DFT results

Calculations on Au2 Mg1 Mn2 Sn1 (space group Imm2, no. 44) with AM05 (remark: not the ground state; doubtful: it includes the strain energy of another functional's geometry) yield a formation energy of 0.07 eV per atom.
Calculations on ordered ScAl0.25Ga0.75 (space group Cm, no. 8) with r2SCAN meta-GGA yield a lattice constant a of 7.257 Å, a lattice constant b of 8.215 Å, a lattice constant c of 5.595 Å, a density of 4.376 g/cm³, a mean distance to the nearest neighbour of 2.722 Å and a β of the conventional cell of 108.8 °.
Calculations on As2 Ca2 Sr1 (space group P-3m1, no. 164) with SevenNet-l3i5 (machine-learned potential) (remark: without LO-TO splitting) yield a highest zone-center phonon of 197 cm⁻¹.
Calculations on FeO2 (iron dioxide) (space group P4_2nm, no. 102) (under uniaxial strain of +1.6% in the [100] direction) with mTASK yield a largest spin moment on one atom of 3.410 μB.
Calculations on C2 N2 Ni1 S2 (space group C2/m, no. 12) with HSE06 hybrid DFT yield a magnetic moment of 0.29 μB per atom.
Calculations on Ag1 Ca1 K1 S1 Se1 (space group P-1, no. 2) with PET-MAD-S 1.6 (machine-learned potential) yield a volume of 30.3 Å³ per atom.
With HSE06 hybrid DFT, we obtain for Cs4KCuO2S (space group P4/mmm) a computed band gap of 2.17 eV.
Calculations on SrSi2 (strontium disilicide) (space group P6_3/mmc, no. 194) with GGA-PBEsol yield a lowest optical phonon at the zone centre (negative if imaginary) of 77.51 cm⁻¹, a resistivity from phonons at 300 K (in the basal plane) of 23.50 μΩ cm, a resistivity from phonons at 300 K (along c) of 50.47 μΩ cm, an electron-phonon coupling constant λ of 0.575 and an electrons' mean free path at 300 K of 5.916 nm.
Calculations on ordered Sr3Si0.5Ge0.5O (space group Imm2, no. 44) (P = 2 GPa) with PET-OMAD-S (machine-learned potential) (remark: without LO-TO splitting) yield a highest zone-center phonon of 376 cm⁻¹.
With GGA-PBEsol, we obtain for wurtzite GaP (space group P63mc) an energy relative to the zinc blende structure of 8.13 meV/atom.
With PET-MAD-S 1.6 (machine-learned potential), we obtain for Br1 Cs2 Fr1 I2 (space group Cm, no. 8) a lowest optical phonon at the zone centre (negative if imaginary) of 22.35 cm⁻¹.
With HSEsol, we obtain for Al1 Fe8 Ga2 Zn1 (space group P-1, no. 2) a computed band gap of 0.00 eV.